LDA run on monolayer WS2 on bilayer MoS2 with the bottom-to-top stacking sequence AbA CaC AcA, stacking listed bottom to top, anions in uppercase, layers strained to a common in-plane lattice constant (remark: not checked against measurements; the LDA lacks long-range dispersion) finished: interlayer binding energy Eb per interface = 12.80 meV/Å²
LDA run on MoS2 with 4 layers stacked AbA, CaC, AbA, BaB from the bottom up, stacking written from the bottom layer up, anion sites capitalized (remark: not checked against measurements; the LDA lacks long-range dispersion) finished: interlayer binding energy Eb per interface = 12.72 meV/Å²
LDA run on a bilayer of α-In2Se3-type Ga2Se3 (fourfold side down) sliding from AbBcA BcCaB to AbBcA CaAbC stacking, sites lettered from the bottom, anions in capitals (remark: not checked against measurements; rough, as the gap is nearly or fully closed; the LDA lacks long-range dispersion) finished: interlayer binding energy (in AbBcA BcCaB stacking) = 10.39 meV/Å²
r2SCAN+rVV10 run on PtS2/α-In2Se3 heterostructure (monolayer on polar monolayer), commensurate 2×2/√3×√3 heterobilayer, twist angle 30°, strain applied to the polar layer, whose dipole points away from PtS2 on its 6-fold coordinated face (remark: not checked against measurements) finished: binding energy between the layers = 13.60 meV/Å², interlayer separation measured between the facing planes of atoms = 3.340 Å, electrostatic potential difference (top vacuum minus bottom vacuum) = -1.372 V, interlayer electron transfer (polar layer → PtS2) = 1.29 ×10¹² cm⁻²
rev-vdW-DF2 run on stack of α-In2Se3 (fourfold side down), α-In2Se3 (fourfold side down) and α-In2Se3 (fourfold side up) (bottom to top) in AbBcA CbBaC AcBbA stacking, stacking written from the bottom layer up, anion sites capitalized (remark: not checked against measurements; rough, as the gap is nearly or fully closed) finished: interlayer binding energy Eb per interface = 16.80 meV/Å², Δφ (electrostatic potential in vacuum, above minus below) = -690.6 mV, vertical 2D polarization (up is positive) = -6.115 pC/m
optB86b-vdW run on WSe2(1L)/Ga2Se3(1L) stack (polar Ga2Se3, α-In2Se3 prototype), 2×2 WSe2 on the tetrahedral side of a √3×√3 polar layer strained to match, 30° twist, P toward WSe2 (remark: not checked against measurements) finished: binding energy between the layers = 18.24 meV/Å², interlayer separation measured between the facing planes of atoms = 3.480 Å
r2SCAN+rVV10 run on 3-layer stack of InSe in AbbA BccB AbbA stacking, stacking written from the bottom layer up, anion sites capitalized (remark: not checked against measurements) finished: interlayer binding energy Eb per interface = 14.86 meV/Å², Δφ (electrostatic potential in vacuum, above minus below) = 0.0 mV, vertical 2D polarization (up is positive) = 0.000 pC/m
optB86b-vdW run on antiparallel bilayer of ZrS2 on GaSe sliding from AbbA BaC to AbbA CbA stacking, stacking listed bottom to top, anions in uppercase, layers strained to a common in-plane lattice constant (remark: not checked against measurements; sensitive to the choice of valence shells) finished: interlayer binding energy (in AbbA CbA stacking) = 20.64 meV/Å², sliding barrier (out of AbbA CbA stacking) = 22.59 meV per unit cell, sliding barrier per area (out of AbbA CbA stacking) = 1.893 meV/Å², sliding barrier (out of AbbA BaC stacking) = 6.79 meV per unit cell, peak interlayer shear stress (out of AbbA CbA stacking) = 387 MPa
r2SCAN+rVV10 run on monolayer PtS2 on a polar monolayer of CuInP2S6, √3×√3 on 1×1 cells, rotated by 30°, the polar layer strained to fit, the polar layer's dipole towards PtS2, which lies on its side with the Cu (remark: not checked against measurements) finished: binding energy between the layers = 19.14 meV/Å², interlayer separation measured between the facing planes of atoms = 3.010 Å, electrostatic potential difference (top vacuum minus bottom vacuum) = 0.421 V, interlayer electron transfer (polar layer → PtS2) = 5.52 ×10¹² cm⁻²
r2SCAN+rVV10 run on 4 ML WSe2 with layer sequence (AbA)(BcB)(CaC)(AbA), stacking written from the bottom layer up, anion sites capitalized (remark: not checked against measurements) finished: interlayer binding energy Eb per interface = 21.82 meV/Å²
r2SCAN+rVV10 run on a 5-layer stack of BN in Ab Bc Ca Ab Bc stacking, sites lettered from the bottom, anions in capitals (remark: not checked against measurements) finished: interlayer binding energy Eb per interface = 21.51 meV/Å²
r2SCAN+rVV10 run on 4-layer stack of GaS in AbbA BccB AbbA BccB stacking, stacking written from the bottom layer up, anion sites capitalized (remark: not checked against measurements) finished: interlayer binding energy Eb per interface = 15.55 meV/Å², Δφ (electrostatic potential in vacuum, above minus below) = -10.1 mV, vertical 2D polarization (up is positive) = -0.089 pC/m
optB86b-vdW run on BN(1L)/Al2Se3(1L) stack (polar Al2Se3, α-In2Se3 prototype), √7×√7 on √3×√3 cells, rotated by 11°, the polar layer strained to fit, the polar layer's dipole towards BN, which lies on its fourfold side (remark: not checked against measurements) finished: binding energy between the layers = 18.14 meV/Å², interlayer separation measured between the facing planes of atoms = 3.470 Å, electrostatic potential difference (top vacuum minus bottom vacuum) = 1.840 V
optB86b-vdW run on WS2(1L)/Ga2S3(1L) stack (polar Ga2S3, α-In2Se3 prototype), 2×2 WS2 on the tetrahedral side of a √3×√3 polar layer strained to match, 30° twist, P toward WS2 (remark: not checked against measurements) finished: binding energy between the layers = 18.29 meV/Å², interlayer separation measured between the facing planes of atoms = 3.370 Å, electrostatic potential difference (top vacuum minus bottom vacuum) = 1.327 V
r2SCAN+rVV10 run on AbA BcB CaC AbA BcB CaC AbA polytype of 7-layer WS2, stacking written from the bottom layer up, anion sites capitalized (remark: not checked against measurements) finished: interlayer binding energy Eb per interface = 22.43 meV/Å²
optB86b-vdW run on HfSe2(1L)/In2S3(1L) stack (polar In2S3, α-In2Se3 prototype), 1×1 on 1×1 unit cells, mismatch taken up by the polar layer, its dipole directed away from HfSe2, which is on the side with sixfold coordination (remark: not checked against measurements; rough, as the gap is nearly or fully closed) finished: binding energy between the layers = 21.76 meV/Å², interlayer separation measured between the facing planes of atoms = 2.960 Å
r2SCAN+rVV10 run on MoS2/CuGaP2Se6 heterostructure (monolayer on polar monolayer), 2×2 overlayer on a 1×1 polar substrate strained to fit, Cu side up, substrate P↑ (toward MoS2) (remark: not checked against measurements) finished: binding energy between the layers = 17.80 meV/Å², interlayer separation measured between the facing planes of atoms = 3.370 Å, electrostatic potential difference (top vacuum minus bottom vacuum) = 0.251 V, interlayer electron transfer (polar layer → MoS2) = 3.85 ×10¹² cm⁻²
r2SCAN+rVV10 run on vdW stack of 4 MoSe2 monolayers in AbA/CaC/AbA/BcB registry, stacking written from the bottom layer up, anion sites capitalized (remark: not checked against measurements) finished: interlayer binding energy Eb per interface = 21.69 meV/Å²
r2SCAN+rVV10 run on parallel bilayer of ZrSe2 sliding from AbC AbC to AbC BcA stacking, stacking written from the bottom layer up, anion sites capitalized (remark: not checked against measurements) finished: interlayer binding energy (in AbC AbC stacking) = 17.78 meV/Å², sliding barrier (out of AbC AbC stacking) = 31.68 meV per unit cell, sliding barrier per area (out of AbC AbC stacking) = 2.544 meV/Å², sliding barrier (out of AbC BcA stacking) = 3.50 meV per unit cell, peak interlayer shear stress (out of AbC AbC stacking) = 464 MPa
optB86b-vdW run on an antiparallel bilayer of SnS2 on GaSe sliding from AbbA BaC to AbbA CbA stacking, sites lettered from the bottom, anions in capitals, strained to a common lattice (remark: not checked against measurements; sensitive to the choice of valence shells) finished: interlayer binding energy (in AbbA CbA stacking) = 19.63 meV/Å², sliding barrier (out of AbbA CbA stacking) = 18.94 meV per unit cell, sliding barrier per area (out of AbbA CbA stacking) = 1.579 meV/Å², sliding barrier (out of AbbA BaC stacking) = 14.99 meV per unit cell, peak interlayer shear stress (out of AbbA CbA stacking) = 365 MPa
rev-vdW-DF2 run on MoS2/CuInP2S6 heterostructure (monolayer on polar monolayer), 2×2 on 1×1 supercell, polar layer strained to match, polarization pointing away from MoS2, which sits on the Cu-free side (remark: not checked against measurements) finished: binding energy between the layers = 16.55 meV/Å², interlayer separation measured between the facing planes of atoms = 3.250 Å, electrostatic potential difference (top vacuum minus bottom vacuum) = -0.461 V
LDA run on an antiparallel bilayer of WSi2N4 sliding from AbBcBbA BaAcAaB to AbBcBbA CbBaBbC stacking, sites lettered from the bottom, anions in capitals (remark: not checked against measurements; the LDA lacks long-range dispersion) finished: interlayer binding energy (in AbBcBbA BaAcAaB stacking) = 12.56 meV/Å²
optB86b-vdW run on antiparallel bilayer SnS2 sliding from AbC AcB to AbC BaC stacking, +2% in-plane biaxial strain, sites labeled bottom to top, uppercase for anions and lowercase for cations (remark: not checked against measurements; sensitive to the choice of valence shells) finished: binding energy between the layers = 19.81 meV/Å², sliding barrier ΔE = 21.91 meV per unit cell, sliding barrier per area ΔE/A = 1.806 meV/Å², critical shear stress for interlayer sliding = 424 MPa
rev-vdW-DF2 run on antiparallel bilayer of SnS2 on GaS sliding from AbbA BaC to AbbA CbA stacking, stacking listed bottom to top, anions in uppercase, layers strained to a common in-plane lattice constant (remark: not checked against measurements; sensitive to the choice of valence shells) finished: interlayer binding energy (in AbbA CbA stacking) = 16.44 meV/Å², sliding barrier (out of AbbA CbA stacking) = 16.70 meV per unit cell, sliding barrier per area (out of AbbA CbA stacking) = 1.459 meV/Å², sliding barrier (out of AbbA BaC stacking) = 13.52 meV per unit cell, peak interlayer shear stress (out of AbbA CbA stacking) = 344 MPa
r2SCAN+rVV10 run on monolayer MoS2 on a polar monolayer of α-In2Se3-type Al2Se3, 2×2 on √3×√3 cells, rotated by 30°, the polar layer strained to fit, the polar layer's dipole away from MoS2, which lies on its sixfold side (remark: not checked against measurements) finished: binding energy between the layers = 15.55 meV/Å², interlayer separation measured between the facing planes of atoms = 3.480 Å, electrostatic potential difference (top vacuum minus bottom vacuum) = -2.084 V, interlayer electron transfer (polar layer → MoS2) = 2.15 ×10¹² cm⁻²
rev-vdW-DF2 run on monolayer GaS on a polar monolayer of α-In2Se3, 2×2 on √3×√3 cells, rotated by 30°, the polar layer strained to fit, the polar layer's dipole away from GaS, which lies on its sixfold side (remark: not checked against measurements) finished: binding energy between the layers = 12.82 meV/Å², interlayer separation measured between the facing planes of atoms = 3.340 Å, electrostatic potential difference (top vacuum minus bottom vacuum) = -0.965 V
r2SCAN+rVV10 run on MoS2/CuBiP2S6 heterostructure (monolayer on polar monolayer), 2×2 overlayer on a 1×1 polar substrate strained to fit, Cu side up, substrate P↑ (toward MoS2) (remark: not checked against measurements) finished: binding energy between the layers = 17.23 meV/Å², interlayer separation measured between the facing planes of atoms = 3.270 Å, electrostatic potential difference (top vacuum minus bottom vacuum) = 0.216 V, interlayer electron transfer (polar layer → MoS2) = 2.23 ×10¹² cm⁻²
LDA run on antiparallel bilayer of PtS2 on GaS sliding from AbbA BaC to AbbA CbA stacking, stacking listed bottom to top, anions in uppercase, layers strained to a common in-plane lattice constant (remark: not checked against measurements; the LDA lacks long-range dispersion) finished: interlayer binding energy (in AbbA CbA stacking) = 10.75 meV/Å²
rev-vdW-DF2 run on antiparallel bilayer HfS2 sliding from AbC AcB to AbC BaC stacking, -4% in-plane biaxial strain, sites labeled bottom to top, uppercase for anions and lowercase for cations (remark: not checked against measurements; sensitive to the choice of valence shells) finished: binding energy between the layers = 19.79 meV/Å², sliding barrier ΔE = 10.91 meV per unit cell, sliding barrier per area ΔE/A = 1.045 meV/Å², critical shear stress for interlayer sliding = 261 MPa
optB86b-vdW run on monolayer Bi2Se3 on a polar monolayer of α-In2Se3, 1×1 on 1×1 cells, the polar layer strained to fit, the polar layer's dipole away from Bi2Se3, which lies on its sixfold side (remark: not checked against measurements) finished: binding energy between the layers = 22.23 meV/Å², interlayer separation measured between the facing planes of atoms = 2.690 Å
optB86b-vdW run on parallel HfS2 (top)/GaS (bottom) heterobilayer switched from AbbA BcA to AbbA CaB stacking by interlayer sliding, stacking listed bottom to top, anions in uppercase, layers strained to a common in-plane lattice constant (remark: not checked against measurements; sensitive to the choice of valence shells) finished: interlayer binding energy (in AbbA BcA stacking) = 20.51 meV/Å², sliding barrier (out of AbbA BcA stacking) = 18.71 meV per unit cell, sliding barrier per area (out of AbbA BcA stacking) = 1.665 meV/Å², sliding barrier (out of AbbA CaB stacking) = 7.37 meV per unit cell, peak interlayer shear stress (out of AbbA BcA stacking) = 352 MPa
r2SCAN+rVV10 run on BN/CuBiP2Se6 heterostructure (monolayer on polar monolayer), √7×√7/1×1 supercell, twist angle 19°, polar layer strained to match, its polarization pointing toward BN, which is on its Cu side (remark: not checked against measurements) finished: binding energy between the layers = 15.45 meV/Å², interlayer separation measured between the facing planes of atoms = 3.440 Å, electrostatic potential difference (top vacuum minus bottom vacuum) = 0.436 V, interlayer electron transfer (polar layer → BN) = -5.83 ×10¹² cm⁻²